Simulation summary

## Zn-Al compound Zn7Al [P-6m2, no. 187], neutral Al-site vacancy (VAl), 48-site supercell, μ_Zn at the Zn-rich limit
HSE06 results
remark: doubtful: it includes the strain energy of another functional's geometry
defect formation energy: 0.43 eV

## titanium molybdenum chromium carbide TiMo2CrC4 [Pmm2, no. 25]
PBEsol results
magnetic moment: 0.06 Bohr magnetons per atom